Ba3O9PaZr2 [P-3m1]
functional: r2SCAN
calculated bandgap: 0.00 eV

Cs2F6KMo [Fm-3m]
functional: r2SCAN+U
calculated bandgap: 4.50 eV

Ba3LiO9Pu2 [Cm]
functional: HSE06
calculated bandgap: 2.51 eV

MgCdSeS [P3m1]
functional: GW (G0W0 from r2SCAN)
calculated bandgap: 2.95 eV

CoO4Pt [P21/c]
functional: HSE06
calculated bandgap: 0.00 eV

AlCr2Fe [F-43m]
functional: HSE06
calculated bandgap: 0.00 eV

RbSrAsCl6 [P312]
functional: HSE06
calculated bandgap: 4.49 eV

GaCrWO6 [P42nm]
functional: HSE06
calculated bandgap: 3.04 eV